First-principles data

compound  symmetry  system  method  remark  result
tetragonal Li$_{2}$CdSiTe$_{4}$  I-42m, #121  -  rev-vdW-DF2  doubtful  hole effective mass (harmonic mean over directions) 0.369 m_e
rhombohedral ordered Cs$_{1.5}$KLi$_{0.5}$Bi  R-3m, #166  -  TPSS  doubtful  hole effective mass (harmonic mean over directions) 1.647 m_e
SbGaO3  Cm  -  HLE17  -  hole effective mass (harmonic mean over directions) 2.219 m_e
monoclinic V$_{2}$CdCl$_{6}$  C2/m, #12  -  hybrid DFT (HSE06)  not the ground state; doubtful  hole effective mass (harmonic mean over directions) 6.060 m_e
triclinic Al$_{6}$B$_{2}$N$_{2}$AsP$_{5}$  P1, #1  -  DFT (r2SCAN)  -  hole effective mass (harmonic mean over directions) 0.351 m_e; alloy formation enthalpy from the Cm parent compounds Al$_{3}$BNP$_{3}$ and Al$_{3}$BNAs$_{3}$ -20.05 meV/atom
rhombohedral W$_{3}$SeO$_{12}$  R-3, #148  -  EV93  doubtful  hole effective mass (harmonic mean over directions) 3.970 m_e
PbMnBr4  P2/m  -  r2SCAN+D3(BJ)  doubtful  hole effective mass (harmonic mean over directions) 1.495 m_e
orthorhombic AgBiSF$_{2}$  Cmcm, #63  -  DFT (PBEsol)  -  hole effective mass (harmonic mean over directions) 1.458 m_e
tetragonal BeCdSe$_{2}$  I-42d, #122  -  HLE16  -  hole effective mass (harmonic mean over directions) 0.587 m_e
monoclinic ordered BeHg$_{0.5}$Zn$_{0.5}$S$_{2}$  Cm, #8  -  r2SCAN-L  -  hole effective mass (harmonic mean over directions) 0.556 m_e
monoclinic Hf$_{2}$ZrS$_{4}$Se$_{2}$  C2, #5  nanosheet, 2 layers thick  rVV10  -  hole effective mass (harmonic mean over directions) 0.257 m_e
monoclinic K$_{2}$SrCd$_{2}$O$_{4}$  C2/m, #12  -  DFT (r2SCAN)  doubtful  hole effective mass (harmonic mean over directions) 1.823 m_e
trigonal MoZnInF$_{6}$  P312, #149  -  DFT (PBEsol)  -  hole effective mass (harmonic mean over directions) 3.469 m_e; VRH shear modulus G 11.22 GPa; Young's modulus E in the Hill approximation 30.51 GPa; elastic modulus C$_{11}$ 67.13 GPa; elastic modulus C$_{12}$ 41.65 GPa; elastic modulus C$_{13}$ 26.12 GPa
cubic K$_{2}$NaGaH$_{6}$  Fm-3m, #225  -  SG4  -  hole effective mass (harmonic mean over directions) 0.723 m_e; VRH shear modulus G 21.95 GPa; Young's modulus E in the Hill approximation 52.22 GPa; elastic modulus C$_{11}$ 54.61 GPa; elastic modulus C$_{12}$ 14.74 GPa; elastic modulus C$_{44}$ 23.41 GPa
BaSrAl4O8  P1  -  GAM  doubtful  hole effective mass (harmonic mean over directions) 2.532 m_e
trigonal ordered BaIn$_{0.25}$Ga$_{0.75}$Bi  P3m1, #156  -  DFT (PBEsol)  doubtful: the gap is so narrow that the bands may be inverted  hole effective mass (harmonic mean over directions) 0.284 m_e